Computed values

| Crystal | System | Theory | Remark | Bader charge of the reacting Cu atom at the transition state [e] | Bader charge of the reacting O atom at the transition state [e] | Bader charge of the reacting Hf atom at the transition state [e] | Bader charge of the reacting N atom at the transition state [e] |
|---|---|---|---|---|---|---|---|
| bare Cu(111) | reaction [C5H7O2]* + HfCp(NMe2)3 → NMe2* + [C5H7O2]Hf(C5H5)(NMe2)2* (HfCp(NMe2)3 = (cyclopentadienyl)tris(dimethylamido)hafnium) at a full inhibitor layer of acetylacetone (enol) (bound by Hacac → C5H7O2* + ½ H2; 2.7 per nm²), 1.48 nm² cell | r²SCAN+rVV10 | an unconfirmed saddle | 0.21 | -1.28 | 2.40 | -1.09 |